crystal & case & method & remark & result \\
\hline
reaction SiH$_2$I$_2$* → SiH$_2$I* + I* on Si-terminated tetragonal MoSi$_2$(112) precovered with 2.4 (CH$_3$)$_3$CN per nm² & A = 1.65 nm² & harmonic transition-state theory on rev-vdW-DF2 & this method missed its lab check on clean surfaces' barriers; any barrier to entering the layer is left out & common logarithm of the reaction probability per surface collision from the gas phase at 300 °C, layer blocking not included -5.1 \\
adsorbate-free (111) surface of CoSi$_2$ with Si/Co/Si as its top three atomic layers & surface Si atom (bonded to 3 Co, and to O of the adsorbate; 0.3 Å above the adsorbate-free surface's top heavy atom) beside intact adsorbed RuO4, θ = 0.91 nm⁻² & r2SCAN ΔSCF on r2SCAN+rVV10 geometries & its lab check passed, but had no case like this; partly dissociated, with a bond stretched by over 18%; may be in another magnetic state; at best metastable, as a reacted form is lower; a bond of the surface opens & Si 2p3/2 binding energy (referenced to the Fermi level, calibrated to one measured line) 98.90 eV; silicon 2p3/2 core-electron binding energy shift (ΔCEBE) from the same level in the substrate -0.49 eV; initial-state contribution to the Si 2p3/2 core-level shift relative to the substrate peak 0.02 eV; final-state relaxation term in BE(Si 2p3/2) − BE(substrate Si 2p3/2) -0.51 eV \\